Relaxed structures from a DFT study of these cases:
- the Σ11 (113)[1-10] symmetric tilt grain boundary in fluorite NiSi2; pulled along its normal at 0 K with the lateral lattice held, 42-site bicrystal 3.8 Å across at its narrowest with boundaries 12 Å apart
- a perfect crystal of fluorite NiSi2; pulled normal to (113) at 0 K with the lateral lattice held and no shear, in its smallest cell

They can include metastable forms, forms that only their symmetry keeps from distorting, and reference structures, such as a clean host or a free molecule. Many lattices were held, and may come from another functional. Learned potentials proposed many of the starting structures, and made any amorphous part.

A periodic cell (14 Ni and 28 Si atoms), relaxed in r2SCAN with the lattice held, which leaves a tensile stress of 0.2 GPa along z:
42
Lattice="3.807 0 0 1.9035 6.3132 0 0 0 23.3552" pbc="T T T"
Ni 1.737 0.499 0.007
Si 1.284 2.951 0.007
Si 3.221 4.448 0.006
Si 5.567 6.226 1.333
Ni 1.956 3.962 1.95
Si 1.864 1.627 2.095
Si 3.831 3.438 3.067
Ni 3.785 1.085 3.352
Si 1.908 5.13 3.871
Si 1.886 0.535 4.571
Ni 3.816 4.598 5.15
Si 3.795 2.289 5.354
Si 1.91 4.026 6.337
Ni 1.889 1.717 6.541
Si 3.819 5.779 7.119
Si 3.796 1.185 7.82
Ni 1.92 5.23 8.339
Si 1.873 2.878 8.623
Si 3.841 4.689 9.597
Ni 3.749 2.354 9.741
Si 0.138 0.089 10.358
Si 2.482 1.868 11.684
Si 4.419 3.365 11.684
Ni 3.967 5.817 11.684
Si 0.137 0.089 13.01
Ni 3.748 2.354 13.627
Si 3.84 4.689 13.772
Si 1.873 2.877 14.745
Ni 1.919 5.229 15.029
Si 3.795 1.185 15.548
Si 3.819 5.78 16.249
Ni 1.888 1.717 16.828
Si 1.909 4.027 17.032
Si 3.794 2.289 18.014
Ni 3.815 4.598 18.219
Si 1.885 0.536 18.797
Si 1.908 5.13 19.498
Ni 3.784 1.086 20.017
Si 3.83 3.438 20.301
Si 1.863 1.627 21.274
Ni 1.955 3.962 21.419
Si 5.566 6.227 22.036

A periodic cell (14 Ni and 28 Si atoms), relaxed in r2SCAN with the lattice held, which leaves a tensile stress of 6.7 GPa along z:
42
Lattice="3.807 0 0 1.9035 6.3132 0 0 0 24.0558" pbc="T T T"
Ni 1.741 0.563 0.008
Si 1.31 3.007 0.009
Si 3.23 4.509 0.006
Si 5.58 6.289 1.384
Ni 1.952 4.01 2.003
Si 1.854 1.661 2.15
Si 3.828 3.475 3.176
Ni 3.782 1.118 3.455
Si 1.909 5.146 3.981
Si 1.885 0.558 4.715
Ni 3.819 4.606 5.304
Si 3.792 2.283 5.509
Si 1.913 4.027 6.535
Ni 1.886 1.704 6.741
Si 3.819 5.751 7.329
Si 3.795 1.164 8.063
Ni 1.922 5.191 8.589
Si 1.877 2.834 8.868
Si 3.85 4.648 9.894
Ni 3.752 2.299 10.041
Si 0.124 0.02 10.661
Si 2.473 1.801 12.035
Si 4.393 3.304 12.037
Ni 3.962 5.747 12.036
Si 0.123 0.021 13.412
Ni 3.752 2.3 14.031
Si 3.849 4.649 14.178
Si 1.876 2.834 15.204
Ni 1.921 5.192 15.483
Si 3.794 1.164 16.009
Si 3.818 5.752 16.743
Ni 1.884 1.705 17.332
Si 1.912 4.027 17.537
Si 3.791 2.284 18.563
Ni 3.818 4.606 18.768
Si 1.884 0.558 19.357
Si 1.908 5.146 20.091
Ni 3.781 1.119 20.617
Si 3.826 3.476 20.897
Si 1.853 1.661 21.922
Ni 1.951 4.011 22.069
Si 5.579 6.29 22.689

A periodic cell (14 Ni and 28 Si atoms), relaxed in r2SCAN with the lattice held, which leaves a tensile stress of 12.0 GPa along z:
42
Lattice="3.807 0 0 1.9035 6.3132 0 0 0 24.7565" pbc="T T T"
Ni 1.752 0.621 0.007
Si 1.345 3.059 0.007
Si 3.25 4.565 0.005
Si 3.698 0.035 1.439
Ni 1.953 4.058 2.055
Si 1.853 1.697 2.203
Si 3.83 3.515 3.283
Ni 3.786 1.153 3.559
Si 1.913 5.166 4.086
Si 1.89 0.586 4.861
Ni 3.824 4.619 5.452
Si 3.793 2.285 5.66
Si 1.918 4.034 6.731
Ni 1.887 1.701 6.939
Si 3.82 5.734 7.529
Si 3.798 1.154 8.305
Ni 1.925 5.167 8.833
Si 1.88 2.806 9.108
Si 3.857 4.624 10.189
Ni 3.757 2.262 10.335
Si 2.012 6.284 10.953
Si 2.46 1.754 12.385
Si 4.365 3.261 12.384
Ni 3.958 5.699 12.385
Si 2.012 6.284 13.817
Ni 3.757 2.262 14.433
Si 3.857 4.623 14.58
Si 1.88 2.805 15.661
Ni 1.924 5.166 15.937
Si 3.797 1.154 16.464
Si 3.82 5.734 17.24
Ni 1.886 1.701 17.83
Si 1.918 4.034 18.038
Si 3.792 2.286 19.109
Ni 3.823 4.619 19.317
Si 1.89 0.586 19.908
Si 1.913 5.166 20.683
Ni 3.786 1.153 21.211
Si 3.83 3.514 21.486
Si 1.853 1.697 22.567
Ni 1.954 4.058 22.714
Si 3.697 0.036 23.331

A periodic cell (14 Ni and 28 Si atoms), relaxed in r2SCAN with the lattice held, which leaves a tensile stress of 16.2 GPa along z:
42
Lattice="3.807 0 0 1.9035 6.3132 0 0 0 25.4571" pbc="T T T"
Ni 1.746 0.655 0.006
Si 1.379 3.09 0.005
Si 3.274 4.601 0.006
Si 3.711 0.074 1.506
Ni 1.949 4.085 2.115
Si 1.852 1.715 2.257
Si 3.828 3.539 3.393
Ni 3.791 1.174 3.669
Si 1.913 5.174 4.192
Si 1.895 0.606 5.015
Ni 3.824 4.627 5.599
Si 3.795 2.283 5.812
Si 1.919 4.04 6.928
Ni 1.89 1.697 7.141
Si 3.819 5.717 7.725
Si 3.801 1.149 8.548
Ni 1.924 5.149 9.071
Si 1.886 2.784 9.347
Si 3.862 4.607 10.483
Ni 3.765 2.238 10.625
Si 2.002 6.249 11.235
Si 2.439 1.719 12.733
Si 4.334 3.231 12.734
Ni 3.967 5.665 12.734
Si 2.002 6.247 14.233
Ni 3.763 2.236 14.843
Si 3.86 4.606 14.985
Si 1.884 2.782 16.121
Ni 1.921 5.147 16.397
Si 3.799 1.147 16.919
Si 3.817 5.715 17.743
Ni 1.888 1.695 18.326
Si 1.917 4.038 18.54
Si 3.793 2.281 19.655
Ni 3.822 4.624 19.868
Si 1.893 0.604 20.452
Si 1.911 5.172 21.276
Ni 3.789 1.172 21.799
Si 3.827 3.537 22.074
Si 1.851 1.714 23.211
Ni 1.948 4.084 23.353
Si 3.711 0.073 23.963

A periodic cell (14 Ni and 28 Si atoms), relaxed in r2SCAN with the lattice held, which leaves a tensile stress of 19.1 GPa along z:
42
Lattice="3.807 0 0 1.9035 6.3132 0 0 0 26.1578" pbc="T T T"
Ni 1.703 0.672 0.009
Si 1.409 3.104 0.002
Si 3.296 4.617 0.029
Si 3.716 0.095 1.598
Ni 1.931 4.092 2.183
Si 1.846 1.716 2.315
Si 3.815 3.55 3.508
Ni 3.795 1.18 3.795
Si 1.902 5.17 4.297
Si 1.898 0.621 5.181
Ni 3.813 4.628 5.739
Si 3.797 2.278 5.967
Si 1.911 4.048 7.119
Ni 1.895 1.698 7.346
Si 3.811 5.705 7.904
Si 3.807 1.157 8.789
Ni 1.913 5.146 9.288
Si 1.895 2.776 9.578
Si 3.864 4.613 10.775
Ni 3.783 2.236 10.902
Si 1.993 6.232 11.487
Si 2.425 1.703 13.113
Si 4.311 3.215 13.08
Ni 4.018 5.647 13.089
Si 2.005 6.224 14.677
Ni 3.791 2.227 15.262
Si 3.876 4.603 15.394
Si 1.907 2.769 16.587
Ni 1.927 5.139 16.875
Si 3.819 1.15 17.376
Si 3.824 5.698 18.26
Ni 1.908 1.691 18.818
Si 1.924 4.042 19.047
Si 3.81 2.272 20.198
Ni 3.826 4.622 20.425
Si 1.91 0.615 20.984
Si 1.914 5.163 21.869
Ni 3.807 1.174 22.368
Si 3.825 3.544 22.658
Si 1.856 1.708 23.853
Ni 1.938 4.085 23.982
Si 3.726 0.088 24.567

A periodic cell (14 Ni and 28 Si atoms), relaxed in r2SCAN with the lattice held, which leaves a tensile stress of 16.3 GPa along z:
42
Lattice="3.807 0 0 1.9035 6.3132 0 0 0 26.8584" pbc="T T T"
Ni 0.62 0.969 0.003
Si 4.477 3.364 0.004
Si 2.519 4.87 0.002
Si 3.462 0.17 2.034
Si 1.522 1.733 2.208
Ni 1.704 4.095 2.288
Si 3.673 3.488 3.626
Ni 3.887 1.165 4.205
Si 1.825 5.134 4.418
Si 1.955 0.613 5.496
Ni 3.751 4.587 5.806
Si 3.846 2.281 6.264
Si 1.875 4.039 7.172
Ni 1.971 1.733 7.629
Si 3.767 5.707 7.939
Si 3.896 1.185 9.017
Ni 1.834 5.155 9.23
Si 2.048 2.833 9.809
Ni 4.016 2.225 11.147
Si 4.198 4.587 11.227
Si 2.257 6.15 11.402
Si 3.2 1.451 13.432
Si 1.242 2.957 13.434
Ni 5.098 5.353 13.433
Si 2.257 6.15 15.462
Si 4.198 4.587 15.64
Ni 4.017 2.225 15.717
Si 2.049 2.832 17.054
Ni 1.837 5.154 17.633
Si 3.898 1.185 17.846
Si 3.769 5.706 18.924
Ni 1.973 1.732 19.234
Si 1.878 4.039 19.691
Si 3.848 2.28 20.6
Ni 3.753 4.587 21.057
Si 1.956 0.613 21.367
Si 1.827 5.134 22.445
Ni 3.889 1.165 22.658
Si 3.675 3.487 23.237
Ni 1.705 4.096 24.575
Si 1.522 1.734 24.658
Si 3.462 0.171 24.829

A periodic cell (14 Ni and 28 Si atoms), relaxed in r2SCAN with the lattice held, which leaves a tensile stress of 18.6 GPa along z:
42
Lattice="3.807 0 0 1.9035 6.3132 0 0 0 27.5591" pbc="T T T"
Ni 0.53 0.993 0.005
Si 2.445 4.892 0.012
Si 3.432 0.193 2.132
Si 1.483 1.743 2.224
Ni 1.681 4.109 2.398
Si 3.669 3.492 3.766
Ni 3.878 1.168 4.355
Si 1.821 5.132 4.553
Si 1.951 0.617 5.663
Ni 3.751 4.586 5.972
Si 3.847 2.273 6.435
Si 1.876 4.042 7.357
Ni 1.972 1.729 7.819
Si 3.772 5.697 8.129
Si 3.903 1.182 9.24
Ni 1.845 5.146 9.437
Si 2.056 2.822 10.025
Ni 4.047 2.206 11.395
Si 4.244 4.571 11.564
Si 2.295 6.121 11.66
Si 3.281 1.419 13.79
Si 1.31 2.925 13.778
Ni 5.2 5.317 13.785
Si 2.292 6.12 15.912
Si 4.242 4.57 16.003
Ni 4.042 2.205 16.178
Si 2.053 2.823 17.547
Ni 1.841 5.147 18.136
Si 3.9 1.183 18.333
Si 3.769 5.698 19.444
Ni 1.968 1.73 19.754
Si 1.873 4.043 20.216
Si 3.844 2.273 21.138
Ni 3.748 4.586 21.601
Si 1.948 0.618 21.909
Si 1.817 5.132 23.021
Ni 3.875 1.168 23.219
Si 3.665 3.492 23.806
Ni 1.675 4.106 25.176
Si 1.479 1.741 25.341
Si 3.428 0.191 25.442
Si 4.416 3.386 27.553

A periodic cell (14 Ni and 28 Si atoms), relaxed in r2SCAN with the lattice held, which leaves a tensile stress of 16.6 GPa along z:
42
Lattice="3.807 0 0 1.9035 6.3132 0 0 0 28.2598" pbc="T T T"
Si 2.859 4.208 0.925
Si 2.859 1.596 0.951
Si 0.955 0.285 1.831
Ni 2.854 3.012 3.024
Si 0.951 2.763 4.333
Ni 0.951 0.419 4.592
Si 2.854 4.405 4.972
Si 4.759 6.167 5.843
Ni 4.759 3.873 6.499
Si 0.951 1.519 6.68
Si 2.857 3.315 7.788
Ni 2.856 0.968 7.988
Si 4.759 4.996 8.573
Si 0.954 0.445 9.372
Ni 2.858 4.459 9.93
Si 2.857 2.09 10.172
Ni 0.954 1.577 11.413
Si 4.762 3.944 11.355
Si 2.86 5.582 12.148
Ni 4.766 4.875 13.524
Si 0.959 2.473 13.605
Si 2.862 2.109 15.055
Si 2.863 4.72 15.081
Si 4.767 6.031 15.961
Ni 2.866 3.304 17.154
Si 4.769 3.555 18.463
Ni 4.769 5.899 18.722
Si 2.866 1.913 19.103
Si 0.961 0.152 19.973
Ni 0.961 2.447 20.629
Si 4.77 4.8 20.811
Si 2.863 3.005 21.919
Ni 2.864 5.352 22.119
Si 0.961 1.323 22.704
Si 4.766 5.875 23.503
Ni 2.863 1.861 24.061
Si 2.863 4.23 24.302
Si 0.958 2.376 25.486
Ni 4.766 4.742 25.544
Si 2.86 0.738 26.279
Ni 0.956 1.442 27.654
Si 4.762 3.845 27.736

A periodic cell (14 Ni and 28 Si atoms), relaxed in r2SCAN with the lattice held, which leaves a tensile stress of 19.6 GPa along z:
42
Lattice="3.807 0 0 1.9035 6.3132 0 0 0 26.3329" pbc="T T T"
Ni 1.672 0.676 0.006
Si 1.405 3.107 -0.003
Si 3.289 4.619 0.024
Si 3.714 0.097 1.626
Ni 1.924 4.089 2.199
Si 1.842 1.712 2.328
Si 3.81 3.55 3.533
Ni 3.796 1.18 3.83
Si 1.897 5.166 4.319
Si 1.897 0.625 5.223
Ni 3.808 4.628 5.768
Si 3.795 2.278 6.005
Si 1.907 4.052 7.159
Ni 1.894 1.702 7.393
Si 3.805 5.705 7.939
Si 3.806 1.163 8.844
Ni 1.906 5.149 9.33
Si 1.896 2.779 9.63
Si 3.865 4.619 10.843
Ni 3.788 2.241 10.963
Si 1.99 6.232 11.534
Si 2.434 1.701 13.207
Si 4.318 3.212 13.16
Ni 4.052 5.643 13.174
Si 2.009 6.22 14.793
Ni 3.799 2.227 15.363
Si 3.881 4.604 15.495
Si 1.913 2.767 16.696
Ni 1.928 5.136 16.995
Si 3.826 1.15 17.483
Si 3.826 5.692 18.388
Ni 1.915 1.689 18.931
Si 1.927 4.04 19.171
Si 3.815 2.267 20.323
Ni 3.827 4.617 20.56
Si 1.915 0.615 21.105
Si 1.915 5.157 22.011
Ni 3.814 1.172 22.496
Si 3.824 3.542 22.798
Si 1.855 1.704 24.008
Ni 1.933 4.082 24.132
Si 3.729 0.09 24.702

A periodic cell (14 Ni and 28 Si atoms), relaxed in PBEsol with the lattice held, which leaves a tensile stress of 0.9 GPa along z:
42
Lattice="3.8124 0 0 1.9062 6.3221 0 0 0 23.3879" pbc="T T T"
Ni 1.735 0.492 -0.001
Si 1.282 2.92 -0.002
Si 3.25 4.447 -0.001
Si 5.566 6.22 1.324
Ni 1.956 3.959 1.935
Si 1.876 1.618 2.091
Si 3.837 3.435 3.051
Ni 3.799 1.08 3.344
Si 1.914 5.13 3.867
Si 1.895 0.533 4.572
Ni 3.824 4.599 5.145
Si 3.804 2.287 5.352
Si 1.916 4.029 6.339
Ni 1.896 1.717 6.547
Si 3.825 5.783 7.12
Si 3.806 1.186 7.824
Ni 1.921 5.235 8.347
Si 1.883 2.88 8.64
Si 3.844 4.698 9.6
Ni 3.764 2.357 9.756
Si 0.154 0.095 10.367
Si 2.471 1.868 11.693
Si 4.438 3.395 11.693
Ni 3.985 5.823 11.693
Si 0.155 0.095 13.018
Ni 3.764 2.357 13.629
Si 3.844 4.697 13.785
Si 1.883 2.88 14.745
Ni 1.922 5.235 15.038
Si 3.806 1.185 15.561
Si 3.826 5.783 16.266
Ni 1.896 1.717 16.838
Si 1.916 4.028 17.046
Si 3.805 2.287 18.033
Ni 3.825 4.598 18.24
Si 1.895 0.532 18.813
Si 1.915 5.13 19.518
Ni 3.799 1.08 20.041
Si 3.837 3.435 20.334
Si 1.877 1.618 21.294
Ni 1.957 3.959 21.45
Si 5.566 6.22 22.06

A periodic cell (14 Ni and 28 Si atoms), relaxed in PBEsol with the lattice held, which leaves a tensile stress of 7.1 GPa along z:
42
Lattice="3.8124 0 0 1.9062 6.3221 0 0 0 24.0895" pbc="T T T"
Ni 1.74 0.56 -0.001
Si 1.313 2.982 -0.001
Si 3.258 4.511 0
Si 5.576 6.285 1.372
Ni 1.949 4.011 1.987
Si 1.859 1.656 2.149
Si 3.829 3.476 3.157
Ni 3.786 1.117 3.446
Si 1.907 5.15 3.976
Si 1.885 0.559 4.714
Ni 3.818 4.61 5.296
Si 3.793 2.287 5.508
Si 1.91 4.033 6.534
Ni 1.885 1.709 6.746
Si 3.817 5.761 7.327
Si 3.795 1.17 8.067
Ni 1.916 5.203 8.596
Si 1.874 2.844 8.885
Si 3.844 4.664 9.893
Ni 3.754 2.309 10.055
Si 0.127 0.035 10.67
Si 2.447 1.809 12.045
Si 4.392 3.337 12.043
Ni 3.965 5.76 12.044
Si 0.128 0.034 13.417
Ni 3.755 2.309 14.032
Si 3.845 4.664 14.193
Si 1.875 2.844 15.202
Ni 1.917 5.203 15.491
Si 3.797 1.17 16.02
Si 3.818 5.761 16.76
Ni 1.886 1.709 17.341
Si 1.911 4.033 17.553
Si 3.795 2.286 18.578
Ni 3.819 4.61 18.791
Si 1.887 0.559 19.372
Si 1.909 5.15 20.111
Ni 3.788 1.117 20.64
Si 3.83 3.476 20.93
Si 1.86 1.655 21.938
Ni 1.95 4.01 22.1
Si 5.577 6.285 22.715

A periodic cell (14 Ni and 28 Si atoms), relaxed in PBEsol with the lattice held, which leaves a tensile stress of 12.1 GPa along z:
42
Lattice="3.8124 0 0 1.9062 6.3221 0 0 0 24.7911" pbc="T T T"
Ni 1.752 0.614 0
Si 1.355 3.031 0
Si 3.281 4.563 0.003
Si 3.688 0.017 1.426
Ni 1.948 4.054 2.042
Si 1.852 1.687 2.207
Si 3.828 3.509 3.264
Ni 3.782 1.147 3.552
Si 1.906 5.164 4.084
Si 1.884 0.58 4.863
Ni 3.819 4.617 5.446
Si 3.789 2.281 5.665
Si 1.911 4.032 6.731
Ni 1.881 1.696 6.95
Si 3.815 5.734 7.533
Si 3.793 1.15 8.312
Ni 1.918 5.167 8.844
Si 1.872 2.804 9.132
Si 3.848 4.627 10.189
Ni 3.752 2.26 10.354
Si 2.012 6.297 10.969
Si 2.419 1.749 12.398
Si 4.345 3.282 12.395
Ni 3.949 5.699 12.396
Si 2.013 6.296 13.822
Ni 3.753 2.26 14.437
Si 3.849 4.626 14.602
Si 1.873 2.804 15.66
Ni 1.919 5.166 15.947
Si 3.795 1.149 16.479
Si 3.817 5.733 17.258
Ni 1.882 1.695 17.841
Si 1.912 4.031 18.06
Si 3.791 2.281 19.127
Ni 3.82 4.617 19.345
Si 1.886 0.579 19.929
Si 1.908 5.163 20.708
Ni 3.783 1.146 21.239
Si 3.829 3.509 21.527
Si 1.853 1.686 22.584
Ni 1.949 4.053 22.75
Si 3.689 0.016 23.365

A periodic cell (14 Ni and 28 Si atoms), relaxed in PBEsol with the lattice held, which leaves a tensile stress of 16.2 GPa along z:
42
Lattice="3.8124 0 0 1.9062 6.3221 0 0 0 25.4928" pbc="T T T"
Si 3.704 0.055 1.484
Ni 1.939 4.08 2.097
Si 1.849 1.703 2.262
Si 3.822 3.531 3.37
Ni 3.782 1.164 3.658
Si 1.902 5.168 4.188
Si 1.886 0.597 5.012
Ni 3.814 4.621 5.59
Si 3.789 2.274 5.817
Si 1.908 4.033 6.924
Ni 1.882 1.686 7.15
Si 3.811 5.71 7.729
Si 3.794 1.139 8.553
Ni 1.914 5.143 9.081
Si 1.875 2.776 9.371
Si 3.847 4.604 10.478
Ni 3.758 2.228 10.643
Si 1.993 6.253 11.256
Si 4.293 3.243 12.742
Ni 3.943 5.657 12.745
Si 2.383 1.705 12.751
Si 1.996 6.25 14.23
Ni 3.76 2.226 14.844
Si 3.85 4.602 15.009
Si 1.877 2.775 16.116
Ni 1.917 5.142 16.404
Si 3.796 1.137 16.934
Si 3.813 5.708 17.757
Ni 1.884 1.685 18.336
Si 1.91 4.031 18.563
Si 3.79 2.273 19.67
Ni 3.816 4.62 19.897
Si 1.887 0.596 20.475
Si 1.904 5.167 21.298
Ni 3.784 1.163 21.828
Si 3.823 3.53 22.117
Si 1.851 1.703 23.224
Ni 1.94 4.079 23.389
Si 3.705 0.054 24.002
Ni 1.757 0.65 25.489
Si 1.406 3.063 25.489
Si 3.316 4.601 25.489

A periodic cell (14 Ni and 28 Si atoms), relaxed in PBEsol with the lattice held, which leaves a tensile stress of 19.3 GPa along z:
42
Lattice="3.8124 0 0 1.9062 6.3221 0 0 0 26.1944" pbc="T T T"
Si 3.722 0.084 1.554
Ni 1.933 4.097 2.16
Si 1.855 1.713 2.323
Si 3.821 3.546 3.475
Ni 3.794 1.175 3.776
Si 1.904 5.167 4.295
Si 1.896 0.613 5.166
Ni 3.816 4.624 5.73
Si 3.8 2.269 5.974
Si 1.912 4.035 7.11
Ni 1.896 1.68 7.356
Si 3.815 5.69 7.919
Si 3.808 1.136 8.79
Ni 1.918 5.128 9.31
Si 1.891 2.758 9.611
Si 3.856 4.589 10.762
Ni 3.778 2.205 10.926
Si 1.988 6.218 11.532
Si 2.342 1.675 13.06
Si 4.242 3.216 13.097
Ni 3.958 5.63 13.089
Si 1.981 6.226 14.651
Ni 3.773 2.212 15.263
Si 3.849 4.596 15.42
Si 1.884 2.762 16.575
Ni 1.91 5.133 16.875
Si 3.801 1.139 17.395
Si 3.808 5.693 18.264
Ni 1.889 1.682 18.831
Si 1.906 4.037 19.071
Si 3.794 2.27 20.21
Ni 3.811 4.625 20.451
Si 1.892 0.614 21.018
Si 1.899 5.168 21.887
Ni 3.79 1.175 22.408
Si 3.817 3.546 22.707
Si 1.852 1.713 23.86
Ni 1.93 4.097 24.021
Si 3.72 0.084 24.63
Ni 1.747 0.677 26.189
Si 1.457 3.09 26.188
Si 3.358 4.631 26.189

A periodic cell (14 Ni and 28 Si atoms), relaxed in PBEsol with the lattice held, which leaves a tensile stress of 19.6 GPa along z:
42
Lattice="3.8124 0 0 1.9062 6.3221 0 0 0 26.5452" pbc="T T T"
Si 1.901 3.191 0.072
Si 3.807 0.017 1.615
Ni 1.9 4.023 2.343
Si 1.901 1.628 2.391
Si 3.806 3.477 3.601
Ni 3.809 1.108 3.913
Si 1.899 5.104 4.451
Si 1.903 0.548 5.278
Ni 3.807 4.565 5.886
Si 3.807 2.204 6.099
Si 1.902 3.966 7.228
Ni 1.902 1.605 7.503
Si 3.806 5.605 8.079
Si 3.809 1.038 8.889
Ni 1.902 5.048 9.486
Si 1.901 2.683 9.744
Si 3.808 4.482 10.91
Ni 3.81 2.08 11.055
Si 1.898 6.095 11.739
Si 1.902 1.598 12.519
Ni 3.804 5.59 13.195
Si 3.805 3.121 13.344
Si 1.9 6.295 14.89
Ni 3.807 2.29 15.615
Si 3.806 4.684 15.665
Si 1.9 2.835 16.873
Ni 1.898 5.204 17.187
Si 3.807 1.209 17.723
Si 3.804 5.764 18.552
Ni 1.9 1.747 19.157
Si 1.899 4.108 19.372
Si 3.804 2.346 20.499
Ni 3.804 4.707 20.776
Si 1.9 0.707 21.351
Si 1.897 5.273 22.162
Ni 3.805 1.263 22.757
Si 3.805 3.629 23.018
Si 1.898 1.83 24.181
Ni 1.897 4.231 24.328
Si 3.808 0.216 25.011
Si 3.804 4.714 25.793
Ni 1.903 0.722 26.47

A periodic cell (14 Ni and 28 Si atoms), relaxed in PBEsol with the lattice held, which leaves a tensile stress of 20.2 GPa along z:
42
Lattice="3.8124 0 0 1.9062 6.3221 0 0 0 26.7206" pbc="T T T"
Si 1.906 3.209 0.07
Si 3.803 0.029 1.635
Si 1.897 1.635 2.407
Ni 1.897 4.032 2.363
Si 3.803 3.484 3.628
Ni 3.804 1.115 3.949
Si 1.896 5.107 4.482
Si 1.898 0.555 5.317
Ni 3.803 4.57 5.923
Si 3.803 2.207 6.14
Si 1.898 3.969 7.272
Ni 1.898 1.607 7.554
Si 3.802 5.604 8.128
Si 3.805 1.04 8.945
Ni 1.897 5.048 9.541
Si 1.898 2.681 9.805
Si 3.804 4.478 10.974
Ni 3.807 2.075 11.12
Si 1.893 6.09 11.807
Si 1.897 1.594 12.589
Ni 3.796 5.584 13.266
Si 3.798 3.114 13.43
Si 1.906 6.292 14.995
Ni 3.811 2.29 15.723
Si 3.812 4.687 15.768
Si 1.906 2.838 16.988
Ni 1.906 5.208 17.309
Si 3.813 1.215 17.842
Si 3.811 5.768 18.677
Ni 1.906 1.752 19.283
Si 1.906 4.115 19.5
Si 3.81 2.354 20.632
Ni 3.81 4.716 20.914
Si 1.906 0.719 21.488
Si 1.903 5.283 22.305
Ni 3.811 1.275 22.901
Si 3.81 3.642 23.165
Si 1.904 1.845 24.335
Ni 1.903 4.248 24.481
Si 3.813 0.233 25.168
Si 3.809 4.729 25.949
Ni 1.908 0.739 26.627

A periodic cell (14 Ni and 28 Si atoms), relaxed in RPBE with the lattice held, which leaves a tensile stress of 0.6 GPa along z:
42
Lattice="3.8718 0 0 1.9359 6.4206 0 0 0 23.7524" pbc="T T T"
Ni 1.767 0.48 0.003
Si 1.312 2.969 0.003
Si 3.298 4.495 0.002
Si 5.659 6.312 1.348
Ni 1.99 4.01 1.979
Si 1.896 1.626 2.122
Si 3.898 3.479 3.121
Ni 3.851 1.088 3.396
Si 1.94 5.205 3.936
Si 1.919 0.535 4.644
Ni 3.88 4.669 5.237
Si 3.86 2.319 5.434
Si 1.943 4.093 6.447
Ni 1.922 1.742 6.645
Si 3.884 5.876 7.237
Si 3.863 1.206 7.944
Ni 1.953 5.323 8.485
Si 1.904 2.932 8.76
Si 3.907 4.785 9.76
Ni 3.812 2.401 9.902
Si 0.142 0.1 10.533
Si 2.502 1.916 11.878
Si 4.489 3.441 11.879
Ni 4.033 5.932 11.879
Si 0.142 0.1 13.225
Ni 3.811 2.401 13.855
Si 3.907 4.785 13.998
Si 1.903 2.931 14.997
Ni 1.952 5.323 15.272
Si 3.862 1.206 15.813
Si 3.883 5.876 16.52
Ni 1.922 1.742 17.113
Si 1.943 4.093 17.311
Si 3.859 2.319 18.323
Ni 3.88 4.669 18.521
Si 1.918 0.535 19.114
Si 1.939 5.205 19.821
Ni 3.85 1.088 20.361
Si 3.898 3.479 20.636
Si 1.895 1.626 21.636
Ni 1.99 4.01 21.779
Si 5.659 6.311 22.409

A periodic cell (14 Ni and 28 Si atoms), relaxed in RPBE with the lattice held, which leaves a tensile stress of 5.9 GPa along z:
42
Lattice="3.8718 0 0 1.9359 6.4206 0 0 0 24.4649" pbc="T T T"
Ni 1.781 0.547 0.003
Si 1.35 3.031 0.003
Si 3.315 4.557 0.002
Si 5.679 6.378 1.398
Ni 1.99 4.062 2.031
Si 1.886 1.664 2.177
Si 3.897 3.523 3.231
Ni 3.845 1.126 3.499
Si 1.94 5.225 4.046
Si 1.916 0.562 4.789
Ni 3.88 4.681 5.391
Si 3.856 2.317 5.59
Si 1.943 4.096 6.647
Ni 1.918 1.733 6.846
Si 3.882 5.852 7.448
Si 3.859 1.189 8.191
Ni 1.953 5.288 8.738
Si 1.901 2.891 9.006
Si 3.912 4.75 10.06
Ni 3.808 2.351 10.206
Si 0.119 0.036 10.84
Si 2.482 1.856 12.235
Si 4.447 3.383 12.235
Ni 4.017 5.866 12.235
Si 0.119 0.036 13.63
Ni 3.808 2.352 14.264
Si 3.912 4.75 14.409
Si 1.9 2.892 15.464
Ni 1.953 5.288 15.731
Si 3.858 1.189 16.279
Si 3.882 5.852 17.021
Ni 1.917 1.733 17.624
Si 1.943 4.097 17.822
Si 3.855 2.317 18.88
Ni 3.88 4.681 19.079
Si 1.915 0.561 19.681
Si 1.939 5.225 20.424
Ni 3.844 1.126 20.971
Si 3.897 3.522 21.239
Si 1.885 1.664 22.293
Ni 1.989 4.062 22.439
Si 5.678 6.378 23.072

A periodic cell (14 Ni and 28 Si atoms), relaxed in RPBE with the lattice held, which leaves a tensile stress of 10.0 GPa along z:
42
Lattice="3.8718 0 0 1.9359 6.4206 0 0 0 25.1775" pbc="T T T"
Ni 1.795 0.606 -0.002
Si 1.395 3.084 -0.001
Si 3.765 0.016 1.45
Ni 1.992 4.108 2.084
Si 1.885 1.697 2.228
Si 3.9 3.56 3.338
Ni 3.847 1.158 3.602
Si 1.946 5.24 4.152
Si 1.922 0.586 4.935
Ni 3.888 4.69 5.54
Si 3.857 2.314 5.741
Si 1.95 4.098 6.846
Ni 1.919 1.722 7.047
Si 3.885 5.826 7.652
Si 3.862 1.171 8.435
Ni 1.96 5.254 8.986
Si 1.907 2.852 9.248
Si 3.922 4.714 10.359
Ni 3.815 2.304 10.503
Si 2.042 6.395 11.137
Si 2.464 1.797 12.588
Si 4.411 3.327 12.588
Ni 4.011 5.805 12.588
Si 2.042 6.395 14.039
Ni 3.815 2.304 14.673
Si 3.922 4.714 14.817
Si 1.906 2.852 15.927
Ni 1.959 5.254 16.191
Si 3.861 1.171 16.74
Si 3.885 5.826 17.523
Ni 1.919 1.722 18.128
Si 1.949 4.098 18.33
Si 3.856 2.314 19.434
Ni 3.887 4.69 19.636
Si 1.921 0.586 20.24
Si 1.944 5.24 21.024
Ni 3.847 1.158 21.573
Si 3.899 3.56 21.838
Si 1.884 1.697 22.947
Ni 1.991 4.108 23.092
Si 3.764 0.017 23.726
Si 3.341 4.614 25.173
